DFT results

| Compound | Space group | Case | Method | Result |
|---|---|---|---|---|
| YB4 (100) | P4/mbm, #127 | 14.2 Å thin film | PET-MAD-S 1.6 (machine-learned potential) | surface energy γ 2.5 J m⁻² |
| CdZn2S3 | I-4m2 | - | DFT-LDA | V/N 21 Å³ per atom |
| Mg2ZnO3 | P-3m1 | - | PBE+rVV10L | computed energy gap 3.1 eV |
| In2PSb | P3m1, #156 | Te(Sb), biaxial ε∥ = +0.5% on (0001), doping level 1/9 | r2SCAN meta-GGA | electronic DOS in a window of about ±0.4 eV centered on the Fermi energy 0.103 states/eV per atom |